Formula  Case  Theory  Result
first transition state in the aqueous cleavage of the In-O bond of In(OH)2(H2O)-OSn(OH)3 (a cluster model of an oxide of In, Ga, Zn or Sn, such as IGZO or ITO) by F⁻  3 further explicit waters, etchant at 1 mol/L, a path on which the metal first binds the new group; at this point: In-F forms  B3LYP-D4/C-PCM  imag. freq. (abs. value) 93 cm-1
ZnH(C2H5) + H2 → ZnH2 + C2H6 protolysis transition state in the gas phase  on the singlet potential energy surface  ωB97X-D3(BJ)  unsigned imaginary frequency νi 1587 cm-1; bond length d_Zn–H of the additional bond between the two reacting species 1.63 Å; Zn-H MBO (additional reactant–reactant bond) 0.34; net charge of the first reactant fragment from Hirshfeld population analysis 0.08 e
the third transition state in the aqueous cleavage of the Si-Ge bond of SiH(GeH3)F-GeH3 (a cluster model of SiGe) by HF  3 further explicit waters, etchant at 1 mol/L, associative path; at this point: H transfer  B3LYP-D4/C-PCM  imag. freq. (abs. value) 500 cm-1
SiH2I2 + BBr3 → SiHBrI2 + BHBr2 TS (ligand exchange, gas phase)  on the singlet potential energy surface  ωB97X-D3(BJ)  unsigned imaginary frequency νi 119 cm-1; bond length d_Si–B of the additional bond between the two reacting species 2.54 Å; Si-B MBO (additional reactant–reactant bond) 0.12; net charge of the first reactant fragment from Hirshfeld population analysis 0.13 e
transition state of the gas-phase oxidative addition Rh(EtCp) + CH4 → RhH(EtCp)(CH3)  step 2 of 2 along the singlet reaction coordinate  ωB97X-D3(BJ)  unsigned imaginary frequency νi 673 cm-1; net charge of the first reactant fragment from Hirshfeld population analysis 0.08 e
transition state for the gas-phase abstraction reaction In(CH3)3 + O → In(CH2)(CH3)2 + OH  reaction path with spin multiplicity 3  ωB97X-D3(BJ)  unsigned imaginary frequency νi 1526 cm-1; bond length d_In–O of the additional bond between the two reacting species 2.09 Å; In-O MBO (additional reactant–reactant bond) 0.74; bond length d_C–O of the additional bond between the two reacting species 2.38 Å; C-O MBO (additional reactant–reactant bond) 0.15; net charge of the first reactant fragment from Hirshfeld population analysis 0.37 e
SiH2Cl2 + CH3C(O)OH → SiHCl2OC(CH3)(O) + H2 protolysis transition state in the gas phase  on the singlet potential energy surface  ωB97X-D3(BJ)  unsigned imaginary frequency νi 935 cm-1; bond length d_Si–H of the additional bond between the two reacting species 2.24 Å; Si-H MBO (additional reactant–reactant bond) 0.14; net charge of the first reactant fragment from Hirshfeld population analysis -0.17 e
SiHBr3 + SiH4 → SiH2Br2 + SiH3Br TS (ligand exchange, gas phase)  on the singlet potential energy surface  ωB97X-D3(BJ)  unsigned imaginary frequency νi 254 cm-1; bond length d_Si–Si of the additional intermolecular bond between the reactants 2.93 Å; Si–Si Mayer bond order (additional bond between the reactants) 0.20; net charge of the first reactant fragment from Hirshfeld population analysis -0.11 e